According to r²SCAN, a (100)-oriented ordered GaAs0.5Sb0.5 surface in Pmn2_1, No. 31 (film thickness 10.4 Å) has a calculated band-gap energy of 0.94 eV. In the lab, bulk GaAs0.5Sb0.5 (alloy, F-43m) shows a band gap of 0.81 eV.

At the TM level, a (100)-oriented MoAl4 surface in I4/m, No. 87 (film thickness 13.1 Å) (remark: doubtful: it includes the strain energy of another functional's geometry) shows a surface energy σ of 2.20 J m-2.

At the HSE level, a (11-20)-oriented PtNi2Si4 surface in R-3m, No. 166 (film thickness 3.7 Å) (remark: doubtful) shows a density of electronic states g(E) within roughly 0.2 eV on either side of the Fermi level of 0.424 states/eV per atom.

At the r²SCAN level, Cl on the Te site (next to 6 Pb) in Pb2SnSTe2 in P3m1, No. 156 (sublattice concentration 1/8) (remark: doubtful) shows a total spin moment per cell of 0.000 μ_B and a highest spin moment of any atom of 0.000 μ_B.

According to GGA-PBEsol, the (001) surface of PtO2 in Pa-3 (12.3 Å film) has a vacuum work function of 6.42 eV.

According to r²SCAN, a neutral vacancy on the Se sublattice (site 2 of 3) in La8P3Se5 in R-3m, No. 166 (supercell size: 32 atoms) has a density of electronic states g(E) within roughly 0.4 eV on either side of the Fermi level of 0.478 states/eV per atom.

According to HSE, a (10-11)-oriented surface of cesium strontium bromide (CsSrBr3) in R-3, No. 148 (film thickness 13.4 Å) has a calculated band-gap energy of 5.18 eV.

According to GGA-PBEsol, Sc substituting for Ba in BaSi2 in P4332 (1 in 8) has an energy of substitution of 1.15 eV.

At the LDA level, Ir13AuRh2 in C2 (far pair) shows a density of electronic states g(E) within roughly 0.4 eV on either side of the Fermi level of 1.011 states/eV per atom.

At the HSE level, a (11-20)-oriented Ti3TaAl2C2 surface in P3m1, No. 156 (film thickness 7.6 Å) shows a vacuum work function of 3.19 eV.

At the HSE level, a neutral B interstitial in SrPd4Si2 in P42/mnm (28-atom cell, from the pure elements) (remark: doubtful: it includes the strain energy of another functional's geometry) shows an E_form of 1.10 eV.

According to SevenNet-l3i5 (machine-learned potential), Ni substituting for Pt in PtTe2 in P-3m1 (1 in 9) has an energy of substitution of 0.68 eV.

According to SevenNet-l3i5 (machine-learned potential), Ba4LaO5 in I4, No. 79 has a formation energy from the elements of -2.61 eV/atom.

According to HSE, a neutral vacancy on the Sr sublattice in SrCa2Pd2 in P4/mbm, No. 127 (30-atom simulation cell, with respect to the elemental phases) (remark: doubtful: it includes the strain energy of another functional's geometry) has an E_form of 1.08 eV.

According to HSEsol, a (101)-oriented BaMgBiH surface in P4/nmm, No. 129 (film thickness 8.4 Å) has an electron affinity of 3.11 eV.

According to r²SCAN, a neutral vacancy on the Ag sublattice (8-fold site) in Pd7Ag6 in R-3m, No. 166 (supercell size: 52 atoms) has a density of electronic states g(E) within roughly 0.4 eV on either side of the Fermi level of 0.573 states/eV per atom.

According to r2SCAN+rVV10, CoPt4Ni4 in I4/mmm, No. 139 (remark: doubtful: it includes the strain energy of another functional's geometry) has a formation energy from the elements of -0.06 eV/atom.

According to GGA-PBEsol, a neutral vacancy on the Sn sublattice (7-fold site) in Ni3Sn7 in Im-3m, No. 229 (supercell size: 40 atoms) (remark: doubtful) has a density of electronic states g(E) within roughly 0.4 eV on either side of the Fermi level of 0.553 states/eV per atom.

According to r2SCAN+SOC, a neutral vacancy on the Cu sublattice in CuTiGe in P6_3mc, No. 186 (supercell size: 36 atoms) has a density of electronic states g(E) within roughly 0.4 eV on either side of the Fermi level of 0.460 states/eV per atom.

According to LDA, Mg3Hf2 in R-3m, No. 166 has a density of electronic states g(E) within roughly 0.2 eV on either side of the Fermi level of 0.575 states/eV per atom.

At the SevenNet-0 (machine-learned potential) level, a neutral vacancy on the O sublattice in Y3InO in P6_3/mmc, No. 194 (30-atom simulation cell, with respect to the elemental phases) shows an E_form of 6.50 eV.

According to GGA-PBEsol, a (100)-oriented MnGe4Se5 surface in I4, No. 79 (film thickness 8.7 Å) has a calculated band-gap energy of 0.34 eV.

According to HSE12s, Sr2Au3Ga in Pmm2, No. 25 has a V/N of 25.8 Å^3/atom.

At the TM level, As on the Ge site in IrNiGe2Si2 in R-3m, No. 166 (sublattice concentration 1/8) shows a density of electronic states g(E) within roughly 0.4 eV on either side of the Fermi level of 0.298 states/eV per atom.